Calculated properties

[DFT-r2SCAN] tetragonal ScTi2W2NiCu3 [I4mm]: average formation energy E_f for a vacancy set = 1.61 eV
[DFT-r2SCAN] orthorhombic Y2NiSi3 [Fmmm]: average formation energy E_f for a vacancy set = 2.32 eV
[DFT-r2SCAN] LuGe2 [Cmmm]: average formation energy E_f for a vacancy set = 1.37 eV
[DFT-r2SCAN] orthorhombic Sc12Co2OsSnSi2 [Immm]: average formation energy E_f for a vacancy set = 1.76 eV
[DFT (LDA)] LaRuSi3 [I4mm]: average formation energy E_f for a vacancy set = 2.23 eV
[DFT-r2SCAN] Zr3Co4Si4 [I4/mmm]: average formation energy E_f for a vacancy set = 2.32 eV
[DFT-r2SCAN] tetragonal Hf2OsSi2 [P4/mbm]: average formation energy E_f for a vacancy set = 3.01 eV
[DFT-PBEsol] cubic Dy5Lu3Ir2In2 [F-43m]: average formation energy E_f for a vacancy set = 2.05 eV
[DFT-r2SCAN] ScCu3Al2 [Cmmm]: average formation energy E_f for a vacancy set = 1.60 eV
[r2SCAN+rVV10] monoclinic ScZr5ZnSb [C2]: average formation energy E_f for a vacancy set = 1.90 eV
[DFT-r2SCAN] monoclinic La6AgBi5 [C2/m]: average formation energy E_f for a vacancy set = 2.08 eV
[DFT-r2SCAN] tetragonal Mo3Ge5 [P-4n2]: average formation energy E_f for a vacancy set = 1.75 eV
[DFT-r2SCAN] orthorhombic MoPt2 [Immm]: average formation energy E_f for a vacancy set = 1.91 eV
[DFT-r2SCAN] Ho3Cu3AlSi2 [Amm2]: average formation energy E_f for a vacancy set = 1.84 eV
[DFT-r2SCAN] rhombohedral Mn3CoSi4 [R3]: average formation energy E_f for a vacancy set = 1.09 eV
[DFT-r2SCAN] orthorhombic CaLa2Cu2Be4 [Cmmm]: average formation energy E_f for a vacancy set = 1.30 eV
[DFT-r2SCAN] Ho4PtAl [F-43m]: average formation energy E_f for a vacancy set = 1.50 eV
[DFT-PBEsol] tetragonal Sc2AlSi2 [P4/mbm]: average formation energy E_f for a vacancy set = 1.59 eV
[DFT-r2SCAN] cubic ScNi4Zn [F-43m]: average formation energy E_f for a vacancy set = 1.73 eV
[DFT-r2SCAN] tetragonal V5Ni2Ru [P-4m2]: average formation energy E_f for a vacancy set = 2.61 eV
[DFT-r2SCAN] ZrGe3 [Cmcm]: average formation energy E_f for a vacancy set = 0.37 eV
[DFT-r2SCAN] YIrAl2 [Cmcm]: average formation energy E_f for a vacancy set = 2.10 eV
[DFT-r2SCAN] Ho2LuRu2Si3 [Cmcm]: average formation energy E_f for a vacancy set = 2.57 eV
[DFT-r2SCAN] HfTa3Si2 [Cmmm]: average formation energy E_f for a vacancy set = 2.74 eV
[DFT-r2SCAN] V2Ni7 [C2/m]: average formation energy E_f for a vacancy set = 1.84 eV
[DFT-r2SCAN] Ca2NiSi3 [Fmmm]: average formation energy E_f for a vacancy set = 2.12 eV
[DFT-r2SCAN] orthorhombic Mn3Pd [Pmmm]: average formation energy E_f for a vacancy set = 1.60 eV
[DFT-r2SCAN] orthorhombic Zr5ZnSn3 [Pnma]: average formation energy E_f for a vacancy set = 1.99 eV
[DFT-r2SCAN] Ta2CN [P63/mmc]: average formation energy E_f for a vacancy set = 2.03 eV
[DFT-r2SCAN] tetragonal HfZrSi [P4/mbm]: average formation energy E_f for a vacancy set = 3.49 eV
[DFT-r2SCAN] FeB-type YCu: average formation energy E_f for a vacancy set = 1.60 eV
[DFT-r2SCAN] hexagonal Nb2FeAl3 [P6_3/mmc]: average formation energy E_f for a vacancy set = 2.44 eV